Calculated properties

* Hf<sub>2</sub>Nb<sub>2</sub>CN<sub>3</sub> (P4/mmm, No. 123), neutral Hf antisite on the Nb site (Hf<sub>Nb</sub>), 32-atom supercell, elemental reference states: GAM (remark: doubtful: it includes the strain energy of another functional's geometry) formation enthalpy -1.36 eV
* Ca<sub>2</sub>BiSbO<sub>6</sub> (R3, No. 146), neutral Ca antisite on the Sb site (Ca<sub>Sb</sub>), 40-atom supercell, elemental reference states: optB86b-vdW (remark: doubtful: it includes the strain energy of another functional's geometry) formation enthalpy 0.25 eV
* NaBaZrNbO<sub>6</sub> (F-43m, No. 216), neutral interstitial Na (Na<sub>i</sub>), 30-atom supercell, elemental reference states: GGA-PBEsol formation enthalpy 1.04 eV
* CrFe2Pt9 (P4/mmm), neutral Cr-on-Pt antisite (site 2 of 4), 48-atom cell, from the pure elements: r2SCAN meta-GGA (remark: not the ground state) formation enthalpy 0.13 eV
* tantalum monocarbide (TaC) (I4/mmm, No. 139), neutral N interstitial defect (N<sub>i</sub>), C-rich chemical potentials, 32 atoms per supercell, biaxial ε<sub>∥</sub> = -1.6% in (001): PET-MAD-S 1.6 (machine-learned potential) formation enthalpy 4.31 eV
* Ti<sub>8</sub>AlC<sub>4</sub> (titanium aluminum carbide) (I4/m, No. 87), neutral vacant Ti site (Va<sub>Ti</sub>) (site 1 of 2), 26-atom supercell, elemental reference states: GGA-PBEsol formation enthalpy 4.66 eV
* Ba<sub>3</sub>Zr<sub>2</sub>TiO<sub>9</sub> (barium zirconium titanium oxide) (P-3m1, No. 164), neutral interstitial Ba (Ba<sub>i</sub>), 30-atom supercell, elemental reference states: HSE06 hybrid DFT (remark: doubtful: it includes the strain energy of another functional's geometry) formation enthalpy 8.59 eV
* Al<sub>8</sub>P<sub>3</sub>As<sub>4</sub>Sb (Pm, No. 6), neutral vacant P site (Va<sub>P</sub>) (site 2 of 3), 64-atom supercell, elemental reference states: SCAN (remark: doubtful: it includes the strain energy of another functional's geometry) formation enthalpy 4.22 eV
* Pt2S2SeTe (Cm), neutral Se vacancy (site 1 of 2), 36-atom cell, from the pure elements: rVV10 formation enthalpy 1.67 eV
* La2Ir4Sn3Ge (P-4m2), neutral Sn vacancy (4-fold site), 30-atom cell, from the pure elements: r2SCAN meta-GGA formation enthalpy 0.98 eV
* La<sub>3</sub>Sb<sub>2</sub>S (P-3m1, No. 164), neutral interstitial Sb (Sb<sub>i</sub>), 24-atom supercell, elemental reference states: GGA-PBEsol formation enthalpy 2.16 eV
* V-Pd compound V<sub>3</sub>Pd<sub>2</sub> (I4/mmm, No. 139), neutral vacant Pd site (Va<sub>Pd</sub>), supercell of 25 atoms, under vanadium-rich conditions: TM (remark: doubtful: it includes the strain energy of another functional's geometry) formation enthalpy 1.88 eV
* La<sub>6</sub>CO<sub>5</sub> (C2/m, No. 12), neutral H interstitial defect (H<sub>i</sub>), 36-atom supercell, elemental reference states: GGA-PBEsol formation enthalpy -0.02 eV
* La-Ir-Al compound LaIrAl<sub>6</sub> (P4/mmm, No. 123), neutral Ir antisite on the La site (Ir<sub>La</sub>), 32-atom supercell, elemental reference states: OFR2 (remark: doubtful: it includes the strain energy of another functional's geometry) formation enthalpy 4.68 eV
* BaCo<sub>2</sub>P<sub>2</sub>O<sub>8</sub> (R-3, No. 148), neutral vacant O site (Va<sub>O</sub>) (4-fold site), 52-atom supercell, elemental reference states: r2SCAN+rVV10 (remark: doubtful: it includes the strain energy of another functional's geometry) formation enthalpy 3.66 eV
* Mg<sub>2</sub>Cd<sub>2</sub>S<sub>3</sub>Te (Cmmm, No. 65), neutral vacant Te site (Va<sub>Te</sub>), 32-atom supercell, elemental reference states: TPSS (remark: doubtful: it includes the strain energy of another functional's geometry) formation enthalpy 1.01 eV
* V-Co compound V<sub>3</sub>Co<sub>5</sub> (Cmmm, No. 65), neutral vacant Co site (Va<sub>Co</sub>) (site 1 of 3), supercell of 32 atoms, under vanadium-rich conditions: r2SCAN meta-GGA (remark: doubtful: it includes the strain energy of another functional's geometry) formation enthalpy 1.60 eV
* YRhPtSi<sub>2</sub> (yttrium rhodium platinum silicide) (I-4m2, No. 119), neutral interstitial Rh (Rh<sub>i</sub>), 25-atom supercell, elemental reference states: optPBE-vdW (remark: doubtful: it includes the strain energy of another functional's geometry) formation enthalpy 2.20 eV
* ScNiNO (Pmmm), neutral O vacancy, 32-atom cell, from the pure elements: HSE06 hybrid DFT (remark: doubtful: it includes the strain energy of another functional's geometry) formation enthalpy 4.48 eV
* YScNb<sub>2</sub>Ge<sub>2</sub> (yttrium scandium niobium germanide) (P4mm, No. 99), neutral vacant Ge site (Va<sub>Ge</sub>) (next to 4 Nb, 1 Sc and 4 Y), 24-atom supercell, elemental reference states: SCAN (remark: doubtful: it includes the strain energy of another functional's geometry) formation enthalpy 3.78 eV
* Ti-Mo compound TiMo<sub>7</sub> (P2/m, No. 10), neutral vacant Mo site (Va<sub>Mo</sub>) (site 1 of 4), supercell of 32 atoms, under molybdenum-rich conditions: HSE06 hybrid DFT (remark: doubtful: it includes the strain energy of another functional's geometry) formation enthalpy 4.26 eV
* In<sub>3</sub>Sn<sub>3</sub>Se<sub>8</sub> (indium tin selenide) (R-3m, No. 166), neutral Sn antisite on the Se site (Sn<sub>Se</sub>) (next to 2 In and 2 Sn), 28-atom supercell, elemental reference states: GGA-PBEsol formation enthalpy 0.22 eV
* Ti6CN (P-31c), neutral C vacancy, 48-atom cell, from the pure elements: HSE06 hybrid DFT (remark: doubtful: it includes the strain energy of another functional's geometry) formation enthalpy 2.09 eV
* Hf<sub>8</sub>C<sub>2</sub>N<sub>3</sub> (C2/m, No. 12), neutral vacant N site (Va<sub>N</sub>) (site 1 of 2), 26-atom supercell, elemental reference states: r2SCAN meta-GGA (remark: doubtful) formation enthalpy 3.53 eV
* Pb<sub>2</sub>CdSe<sub>2</sub>Te (P-3m1, No. 164), neutral H interstitial defect (H<sub>i</sub>), 24-atom supercell, elemental reference states: PET-OMat-S (machine-learned potential) formation enthalpy 0.91 eV
* Mg-Rh-Ni compound Mg<sub>4</sub>Rh<sub>3</sub>Ni (R-3m, No. 166), neutral vacant Rh site (Va<sub>Rh</sub>) (8-fold site), 32-atom supercell, elemental reference states: SevenNet-0 (machine-learned potential) formation enthalpy 1.10 eV
* RuScSr2O6 (C2/m), neutral oxygen vacancy (V(O)) (5-fold site), 30 atoms per supercell, pure elements as reference: r2SCAN meta-GGA (remark: not the ground state) formation enthalpy 3.99 eV
* Mg2Cd4Se3Te3 (Cm), neutral Cd vacancy (site 1 of 4), 36-atom cell, from the pure elements: AM05 (remark: doubtful: it includes the strain energy of another functional's geometry) formation enthalpy 2.87 eV
* TiWN<sub>2</sub> (titanium tungsten nitride) (P3m1, No. 156), neutral vacant N site (Va<sub>N</sub>) (next to 4 Ti), 32-atom supercell, elemental reference states: HSE06 hybrid DFT (remark: doubtful: it includes the strain energy of another functional's geometry) formation enthalpy 3.16 eV
* WMo14Al (P4/mmm), neutral O interstitial, 32-atom cell, from the pure elements: OFR2 (remark: doubtful: it includes the strain energy of another functional's geometry) formation enthalpy -1.86 eV
* Ga<sub>2</sub>Al<sub>2</sub>P<sub>3</sub>As (Pm, No. 6), neutral interstitial Ga (Ga<sub>i</sub>), 32-atom supercell, elemental reference states: HSE06 hybrid DFT (remark: doubtful: it includes the strain energy of another functional's geometry) formation enthalpy 3.94 eV
* Mg-La-Cu-Zn compound MgLa<sub>2</sub>Cu<sub>3</sub>Zn<sub>4</sub> (P-4m2, No. 115), neutral Cu antisite on the Zn site (Cu<sub>Zn</sub>) (site 1 of 3), 40-atom supercell, elemental reference states: BEEF-vdW (remark: doubtful: it includes the strain energy of another functional's geometry) formation enthalpy 0.23 eV